Calculated properties

[r²SCAN+SOC] Au2Sn (101) (space group I4/mmm, No. 139), 17.0 Å film: density of states within about 0.2 eV of the Fermi level = 0.338 states/eV per atom
[PET-OMAD-S (machine-learned potential)] Sn2S3Te (space group P3m1, No. 156), substitutional bromine on the sulfur site (site 3 of 6), 1 in 18 (remark: doubtful: it includes the strain energy of another functional's geometry): substitution energy = -0.18 eV
[PET-OMAD-S (machine-learned potential)] Cu5Si2S7 (space group P1, No. 1), substitutional gallium on the silicon site, 1 in 4: substitution energy = 0.26 eV
[SG4] La12Y3Sc (space group P4/mmm, No. 123), neutral lanthanum vacancy (site 3 of 5), 32-atom cell, from the pure elements (remark: doubtful: it includes the strain energy of another functional's geometry): formation energy = 2.03 eV
[LDA] PBr5 (space group Pbcm, No. 57), neutral bromine vacancy (site 1 of 4), 48-atom cell: computed widest gap near the Fermi level = 1.404 eV, computed gap between filled and empty levels = 0.268 eV
[r²SCAN] La4MnOSe6 (space group P63mc), Hf substituting for La (site 1 of 2), 1 in 8: net spin moment of the cell = 9 μB, largest spin moment on one atom = 4.269 μB
[PET-OMat-S (machine-learned potential)] Nb12MoAl3 (space group Pmmm, No. 47), substitutional gallium on the aluminum site (site 1 of 2), 1 in 6: substitution energy = -0.01 eV
[MGGAC] LaZnGe (space group Cmcm, No. 63): density of states within about 0.4 eV of the Fermi level = 0.561 states/eV per atom
[r²SCAN] Zn4CdS3Se2 (space group Immm, No. 71) (remark: doubtful: the cell and its end members may not have kept one structure): energy of mixing from Cd5S3Se2 and Zn5S3Se2 in the Immm structure = 17.02 meV/atom
[PBEsol] MnIrSn (space group F-43m): elastic constant C44 = 29.44 GPa, largest spin moment on one atom = 3.473 μB, Poisson's ratio (Hill average) = 0.396, longitudinal speed of sound in a polycrystal = 4.017 km/s, transverse speed of sound in a polycrystal = 1.669 km/s, elastic Debye temperature = 212.1 K
[BEEF-vdW] Cd2OSe (space group Cmc2_1, No. 36) (remark: doubtful: it includes the strain energy of another functional's geometry): formation energy = -0.74 eV per atom
[PBEsol] BaIrP (space group P2_13, No. 198), neutral iridium vacancy, 48-atom cell, from the pure elements: formation energy = 1.43 eV
[LDA] Hf6TiN7 (space group R-3, No. 148), neutral nitrogen vacancy (next to 6 Hf), 28-atom cell, from the pure elements (remark: doubtful: it includes the strain energy of another functional's geometry): formation energy = 4.60 eV
[LDA] CaPd6Cu6 (space group C2/m, No. 12): density of states within about 0.4 eV of the Fermi level = 0.378 states/eV per atom
[HSE06] Ti4CrGa3 (space group I4/mmm), (100) surface, 10.7 Å film (remark: doubtful: it includes the strain energy of another functional's geometry): surface energy = 1.97 J/m²
[BEEF-vdW] RuNi3Al4 (space group P4/mmm, No. 123), substitutional iron on the nickel site (next to 8 Al and 6 Ni), 1 in 12: density of states within about 0.4 eV of the Fermi level = 0.431 states/eV per atom, spin polarisation near the Fermi level = 3.20 %, net spin moment of the cell = 0.693 μB, largest spin moment on one atom = 0.836 μB
[SevenNet-0 (machine-learned potential)] Ti2Pd3In (space group P-3m1, No. 164), substitutional gold on the palladium site (next to 1 In, 6 Pd and 7 Ti), 1 in 18: substitution energy = 0.33 eV
[MACE-MPA-0 (machine-learned potential)] CrCo4Ga3 (space group P4/mmm, No. 123): elastic constant C44 = 112.3 GPa, Poisson's ratio (Hill average) = 0.323
[r²SCAN] SrNiCuSi (11-20) (space group P-6m2, No. 187), 8.1 Å film: density of states within about 0.2 eV of the Fermi level = 0.573 states/eV per atom
[r²SCAN+SOC] CaMgNiGe2 (space group I-4m2, No. 119), substitutional zirconium on the calcium site, 1 in 5: substitution energy = 0.25 eV
[r²SCAN] Ta3W2Mo3 (space group R-3m, No. 166), substitutional scandium on the tantalum site, 1 in 12: substitution energy = 1.41 eV
[MS0] MgHg2SeTe2 (space group Cm, No. 8) (remark: doubtful: the gap is so narrow that the bands may be inverted): electron effective mass = 0.04 electron masses
[r²SCAN] ZrZn3 (space group P6_3/mmc, No. 194): lattice constant a = 5.840 Å, lattice constant c = 4.336 Å
[SG4] PdAu2Al6 (100) (space group Immm, No. 71), 4.2 Å film: density of states within about 0.2 eV of the Fermi level = 0.573 states/eV per atom